Calculated properties

HSE06 run on orthorhombic Li2Ba4Cd3P6 in Cmcm, No. 63 finished: calculated band gap = 1.1 eV
r2SCAN run on rhombohedral ScTaNi2Sn2 in R3m, No. 160 finished: heat of formation = -0.5 eV per atom